Bi3Se4 in R-3m, rhombohedral, sheet, 2 layers by r2SCAN+D3(BJ) -> density of states N(E) averaged over approximately EF ± 0.2 eV 0.351 states/eV per atom
CaAl2O4 in P2_1/m, monoclinic by DFT (PBEsol) (remark: doubtful) -> me* 0.44 m₀
SrRu2Ge2 in I4/mmm, tetragonal, arsenic substitutional on germanium, 1 in 10 by r2SCAN+rVV10 -> density of states N(E) averaged over approximately EF ± 0.4 eV 0.470 states/eV per atom
InSe3 in P1, triclinic by r2SCAN+D3(BJ)-ATM -> volume per atom 29.3 Å^3/atom
Ca3Mg2In2 in Immm, orthorhombic, (001)-oriented surface, 10.5 Å film by DFT (r2SCAN) -> density of states N(E) averaged over approximately EF ± 0.2 eV 0.550 states/eV per atom
CaZn4Ge3 in P4/mmm, tetragonal by DFT (r2SCAN) -> unit-cell parameter a 4.316 Å, c 7.992 Å
Sr2HfAlO6 in Fm-3m, cubic, neutral aluminum vacancy, 40-atom cell, from the pure elements by DFT (PBEsol) -> defect formation enthalpy ΔHf 13.58 eV
Sn6Sb2TeSe3 in P-1, triclinic by DFT (r2SCAN) -> unit-cell parameter a 4.309 Å, b 8.592 Å, c 9.686 Å
ordered Mg2Si0.25Sn0.75 in Pm-3m, cubic by DFT (r2SCAN) -> unit-cell parameter a 6.656 Å
ordered FeGa0.2Al0.8 in P4/mmm, tetragonal, (110)-oriented surface, 6.0 Å film by DFT (PBEsol) -> magnetization M 0.81 μ_B/atom
Rb2ZnAsH in P2_1/m, monoclinic, aluminum substitutional on zinc, 1 in 6 by hybrid DFT (HSE06) -> calculated largest Eg near the Fermi energy 1.054 eV, calculated energy separation between the highest filled and lowest empty states 1.054 eV, total magnetic moment per cell 1 Bohr magnetons, max. atomic spin moment ms 0.045 Bohr magnetons
RaSrHfSnO6 in F-43m, cubic by revTPSS -> calculated largest Eg near the Fermi energy 3.971 eV, calculated energy separation between the highest filled and lowest empty states 3.971 eV
wurtzite CdO in P6_3mc, hexagonal, (11-20)-oriented surface, 9.1 Å film by DFT (r2SCAN) -> ionization potential (IP) 6.07 eV
ZnO2 in Pa-3, cubic, boron substitutional on zinc, 1 in 8 by DFT (r2SCAN) -> total magnetic moment per cell 1 Bohr magnetons, max. atomic spin moment ms 0.329 Bohr magnetons
ordered In0.25Ga0.75 in P4mm, tetragonal by DFT (PBEsol) -> unit-cell parameter a 4.141 Å, c 4.624 Å
NiSeS in P2_13, cubic, (001)-oriented surface, 5.7 Å film by DFT (LDA) -> electron work function 5.13 eV
MoMnIr2 in P4/mmm, tetragonal, neutral interstitial oxygen atom, 32-atom cell by DFT (PBEsol) -> density of states N(E) averaged over approximately EF ± 0.4 eV 0.695 states/eV per atom, spin polarization near the Fermi level -5.42 %, total magnetic moment per cell 8.287 Bohr magnetons
Ta4Ru3Al in P4/mmm, tetragonal by DFT (PBEsol) -> E_f -0.23 eV atom⁻¹
La4PdNi in P4/mcc, tetragonal by DFT (PBEsol) -> density of states N(E) averaged over approximately EF ± 0.4 eV 1.162 states/eV per atom
Sr3CaAl8 in Cm, neutral Al vacancy (site 2 of 4), 36-atom cell by hybrid DFT (HSE06) -> density of states N(E) averaged over approximately EF ± 0.4 eV 0.425 states/eV per atom
TiVWMn in F-43m, cubic, (110)-oriented surface, 6.4 Å film by hybrid DFT (HSE06) (remark: doubtful: it includes the strain energy of another functional's geometry) -> specific surface energy 2.93 J/m2
NbRuCu in I4mm, (110) surface, 4.6 Å film by HISS -> electron work function 4.68 eV
wadsleyite (Mg2SiO4) in Imma, Nb substituting for Si, 1 in 4 by CAM-B3LYP (remark: doubtful) -> calculated largest Eg near the Fermi energy 5.552 eV [measured: undoped Mg2SiO4 (forsterite, Pnma): band gap = 8.7 eV (300 K, normal-incidence specular reflectance)]
zircon-type ZrSiO4, gallium substitutional on silicon, 1 in 6 by DFT (r2SCAN) -> total magnetic moment per cell 0.917 Bohr magnetons, max. atomic spin moment ms 0.094 Bohr magnetons
PdNi2Zn3 in P4/mmm, (110) surface, 3.9 Å film by DFT (r2SCAN) -> nearest-neighbor distance averaged over all atoms 2.444 Å, extent of the slab's atomic coordinates along the surface normal 2.376 Å, minimum interatomic distance 2.410 Å
La2AuP2O in C2/m, monoclinic, (110)-oriented surface, 11.9 Å film by HSEsol+SOC -> calculated Eg 0.79 eV
Co3Pt2Al in P4/mmm, tetragonal, (101)-oriented surface, 10.4 Å film by DFT (PBEsol) -> electron work function 4.87 eV
Hf2NbTe2 in I4/mmm, tetragonal, neutral antisite tellurium on the hafnium sublattice, 25-atom cell, from the pure elements by rev-vdW-DF2 -> defect formation enthalpy ΔHf 0.99 eV
TiFe2Al5 in I4/mmm, tetragonal by WC -> density of states N(E) averaged over approximately EF ± 0.4 eV 0.734 states/eV per atom, spin polarization near the Fermi level -57.51 %, max. atomic spin moment ms 1.975 Bohr magnetons
Na10LiCuAs4 in P2/m, monoclinic by PET-MAD-S 1.6 (machine-learned potential) -> incompressibility 24 GPa
BaIr2 in P4_332, cubic, silicon substitutional on iridium, 1 in 16 by rev-vdW-DF2 (remark: doubtful: it includes the strain energy of another functional's geometry) -> substitutional energy -0.96 eV
TiV5Cr2 in I4/mmm by hybrid DFT (HSE06) -> volume per atom 12.9 Å^3/atom